DFT results

formula; symmetry; case; method; result; observed
tetragonal Ag2PbSiS4; I-42m; -; HSE06; theoretical energy gap 1.47 eV; Ag2PbSiS4 (orthorhombic): band gap 1.87 eV
trigonal V2MoO8; P-3m1; -; r2SCAN+rVV10; E_f -2.27 eV/atom; -
Li4(PO4)Br; P4/nmm; -; PBE; mean atomic volume 11.8 Å³ per atom; -
hexagonal MnCO3 (manganese carbonate); P6_322; -; r2SCAN+U; ρ 3.61 g/cc; MnCO3 (rhodochrosite, R-3c): density 3.69 g/cm³
HfTiO4; Pnc2; no spin; HSE06; mean atomic volume 11.2 Å³ per atom; -
TlCl3; C2/m; -; rev-vdW-DF2; mean atomic volume 28.3 Å³ per atom; -
BaLa2Be3Si3; P-6m2; -; r2SCAN+rVV10; mean atomic volume 21.5 Å³ per atom; -
cubic PtAs2 (platinum diarsenide); Pa-3; -; r2SCAN; "ρ 10.56 g/cc; atomisation energy per atom 4.40 eV/atom"; density 10.59 g/cm³ (sperrylite, calculated from X-ray cell)
orthorhombic TlPaF6; Cmme; -; r2SCAN; net magnetic moment μ 0.00 μB/atom; -
orthorhombic CaYAlO4 (CALYO); Cmc2_1; -; r2SCAN; net magnetic moment μ 0.00 μB/atom; -
triclinic CaAuF5; P-1; -; r2SCAN; E_f -2.47 eV/atom; -
monoclinic NaRu3IrO8; Cm; -; r2SCAN; "maximum local magnetic moment 0.89 Bohr magnetons; magnetisation μ_0M 0.00 T; Fermi-level spin polarization magnitude 0.0 %; min(E_non-FM) − E_FM -33.5 meV per magnetic atom"; -
orthorhombic Cs2LiFeF6; Pnnm; -; r2SCAN+U; "ρ 4.25 g/cc; formation energy with respect to competing phases 7 meV atom⁻¹"; -
In2Ta3Cl9; C2/m; -; r2SCAN+rVV10; mean atomic volume 24.7 Å³ per atom; -
trigonal LiBiSe2; P-3m1; -; an optimally tuned hybrid with spin-orbit coupling; theoretical energy gap 0.94 eV; -
LiFeSi2O6; C2/c; -; HSE06; theoretical energy gap 4.16 eV; -